Q: What does r²SCAN give for La4O9Sc2 (space group P-3m1)?
A: The hole mass (harmonic mean over directions) is 1.780 m_e.

Q: What does WC give for Ga2MgN4Sn (space group I-42m)?
A: The hole mass (harmonic mean over directions) is 0.346 m_e.

Task: estimate the r²SCAN result for MgO6S2Zn7 (space group P3m1).
Answer: hole mass (harmonic mean over directions) 0.645 m_e, highest zone-centre vibration of the computed cell 533.5 cm⁻¹ and energy of mixing from MgZn7O8 and MgZn7S8 in the P3m1 structure 46.30 meV/atom

Q: What does GGA-PBEsol give for Ga2Na2S3Se (space group C2)?
A: The hole mass (harmonic mean over directions) is 0.576 m_e, the shear modulus (Hill average) is 10.60 GPa, the Young's modulus (Hill average) is 28.80 GPa, the Poisson's ratio (Hill average) is 0.358 and the longitudinal speed of sound in a polycrystal is 3.869 km/s.

Q: What does GGA-PBEsol give for Sc4SeS5 (space group Pm)?
A: The hole mass (harmonic mean over directions) is 0.375 m_e, the shear modulus (Hill average) is 25.85 GPa, the Young's modulus (Hill average) is 65.11 GPa, the highest zone-centre vibration of the computed cell is 370.5 cm⁻¹, the energy of mixing from Sc2Se3 and Sc2S3 in the P21/m structure is 0.709 meV/atom and the Poisson's ratio (Hill average) is 0.259.

Q: What does r²SCAN give for C4Sn3Ti (space group P3m1)?
A: The hole mass (harmonic mean over directions) is 0.438 m_e.

Task: estimate the r²SCAN result for Ge4Se3SnTe2 (space group R3m).
Answer: hole mass (harmonic mean over directions) 0.377 m_e

Task: estimate the LDA result for CdMg2O4Zn (space group R3m).
Answer: hole mass (harmonic mean over directions) 1.129 m_e

Task: estimate the GGA-PBEsol result for LaO6Sc3 (space group R3) (remark: doubtful).
Answer: hole mass (harmonic mean over directions) 2.123 m_e

Task: estimate the GGA-PBEsol result for B2CdO3S3Zr (space group P1) (remark: doubtful).
Answer: hole mass (harmonic mean over directions) 1.926 m_e

Task: estimate the r²SCAN result for Ag3GaIn2Te6 (space group C2) (remark: doubtful: the gap is so narrow that the bands may be inverted).
Answer: hole mass (harmonic mean over directions) 0.094 m_e

Task: estimate the PBEsol+U result for F6K2MnV (space group Fm-3m) (remark: doubtful).
Answer: hole mass (harmonic mean over directions) 9.214 m_e

Task: estimate the r²SCAN result for HO3ScSr2 (space group I4mm).
Answer: hole mass (harmonic mean over directions) 1.690 m_e

Q: What does TASK give for CaNNbO2 (space group P4mm) (remark: doubtful)?
A: The hole mass (harmonic mean over directions) is 0.642 m_e.

Q: What does GGA-PBEsol give for Ga2AlPAs2 (space group P3m1)?
A: The hole mass (harmonic mean over directions) is 0.144 m_e, the shear modulus (Hill average) is 44.48 GPa, the Young's modulus (Hill average) is 111.5 GPa, the elastic constant C11 is 143.5 GPa and the elastic constant C12 is 46.39 GPa.

Q: What does GGA-PBEsol give for AsLiSr (space group P63/mmc)?
A: The hole mass (harmonic mean over directions) is 0.198 m_e, the shear modulus (Hill average) is 35.68 GPa, the Young's modulus (Hill average) is 83.82 GPa, the elastic constant C11 is 99.64 GPa and the elastic constant C12 is 18.16 GPa.

Task: estimate the GGA-PBEsol result for Ba2PbS2SrTe2 (space group P2/m) (remark: doubtful).
Answer: hole mass (harmonic mean over directions) 0.478 m_e

Q: What does mBEEF give for H6MgNaRh (space group F-43m)?
A: The hole mass (harmonic mean over directions) is 0.819 m_e.

Task: estimate the GGA-PBEsol result for C2Li2MgO6 (space group R-3m).
Answer: hole mass (harmonic mean over directions) 1.648 m_e

Task: estimate the LDA result for CaSe3Sn2 (space group Immm).
Answer: hole mass (harmonic mean over directions) 0.106 m_e, shear modulus (Hill average) 33.06 GPa, Young's modulus (Hill average) 83.43 GPa, Poisson's ratio (Hill average) 0.262 and longitudinal speed of sound in a polycrystal 4.294 km/s

Q: What does r²SCAN give for BiLuO6Sr2 (space group Fm-3m) (remark: doubtful)?
A: The hole mass (harmonic mean over directions) is 0.916 m_e.

Task: estimate the r²SCAN result for As4B4GaSb (space group I-4).
Answer: hole mass (harmonic mean over directions) 0.251 m_e and highest zone-centre vibration of the computed cell 643.1 cm⁻¹

Q: What does r²SCAN give for AuOSeY (space group P4/nmm) (remark: doubtful)?
A: The hole mass (harmonic mean over directions) is 0.441 m_e.

Task: estimate the GGA-PBEsol result for CaOSeZn (space group P63mc).
Answer: hole mass (harmonic mean over directions) 0.359 m_e, shear modulus (Hill average) 31.55 GPa, Young's modulus (Hill average) 81.92 GPa, elastic constant C11 123.0 GPa and elastic constant C12 54.11 GPa